In4Te2SeS, sheet by DFT (PBEsol) (remark: doubtful: the cell and its end members may not have kept one structure) => ΔE_mix vs. isostructural 2D In₂TeSe and 2D In₂TeS -0.490 meV per atom